formula, system, functional, remark, thermochemical threshold E_th(0 K) [eV]
appearance of F⁺ from gas-phase HF under electron impact (co-products: H + 2 e⁻), -, B2GP-PLYP-D3(BJ)//ωB97X-D3(BJ), not checked against measurements, 23.05
the gas-phase ion-pair formation e⁻ + SiCl(OH)2 → SiCl(OH)⁺ + OH⁻ + e⁻, -, B2GP-PLYP-D3(BJ)//ωB97X-D3(BJ), not checked against measurements, 11.02
neutral pyridine loss from gaseous Ni(CO)₃(py) upon electron attachment to give Ni(CO)₃⁻, py: pyridine, ωB97M-V//ωB97X-D3(BJ), not checked against measurements; the double hybrid and the other functionals disagree, -0.24
the gas-phase ion-pair formation e⁻ + Sb(OMe) → Sb⁻ + OCH3⁺ (rearranged) + e⁻, -, CCSD(T)//ωB97X-D3(BJ), not checked against measurements, 8.61
formation of the NH₂⁺ fragment ion via e⁻ + Hf(NH₂) → Hf + NH₂⁺ + 2e⁻ in the gas phase, -, PBE0-D3(BJ)//ωB97X-D3(BJ), not checked against measurements; an atom's spin-orbit lowering may be too small, 15.46
the gas-phase dissociative electron attachment e⁻ + MnBr3 → MnBr2⁻ + Br, -, PBE0-D3(BJ)//ωB97X-D3(BJ), not checked against measurements, -0.15
the gas-phase dissociative electron attachment e⁻ + Co(acac)3 → Co(acac)2⁻ + acac, acac: acetylacetonato, B2GP-PLYP-D3(BJ)//ωB97X-D3(BJ), not checked against measurements; a ground state's spin is unsure; spin-contaminated; an electronic state is unsure, 2.49
the gas-phase dissociative electron attachment e⁻ + Ir(MeCp)(C2H4) → Ir(C2H4)⁻ + MeCp, -, B2GP-PLYP-D3(BJ)//ωB97X-D3(BJ), not checked against measurements; a ground state's spin is unsure, 3.69
the gas-phase dissociative electron attachment e⁻ + Sc(NCO)3 → Sc(NCO)2 + NCO⁻, -, r²SCAN-D4//ωB97X-D3(BJ), not checked against measurements, 1.85
I⁻ + SiH⁺ ion-pair channel of gas-phase SiHI under electron impact, -, ωB97M-V//ωB97X-D3(BJ), not checked against measurements, 7.79
gas-phase dissociative ionization e⁻ + Ta(NtBu)(NEt2)3 → Ta(NtBu)(NEt2)2⁺ (rearranged) + NEt2 + 2 e⁻, -, r²SCAN-D4//ωB97X-D3(BJ), not checked against measurements, 9.23
gas-phase dissociative ionization e⁻ + SiH2(NHMe2) → SiH(NHMe2) + H⁺ + 2 e⁻, -, CCSD(T)//ωB97X-D3(BJ), not checked against measurements, 16.94